We ran PET-OMat-S (machine-learned potential) on ordered In0.4Ga0.6Sb [R3m, no. 160] and found that its lowest zone-center optical phonon frequency (negative if imaginary) is 26.05 cm⁻¹.

When CoRu [Cmmm, no. 65] is calculated with DFT (LDA), the near-Fermi-level density of states (DOS, window half-width ≈ 0.2 eV) is 1.796 states/eV per atom, the mean Fermi velocity ⟨v_F⟩ is 3.004 10⁵ m/s, the spin polarisation of the electronic states near the Fermi level is -25.18 % and the largest atomic spin magnetic moment is 1.570 μ_B.

When Na3AsS4 [P-421c] (-2.4% biaxial strain in the (100) plane) is calculated with DFT-PBE, the calculated E_g^dir is 1.396 eV.

We ran DFT (LDA) on ordered In0.5Ga0.5As [P3m1, no. 156] (remark: without LO-TO splitting) and found that its highest-frequency Γ mode without LO–TO splitting is 252 cm⁻¹.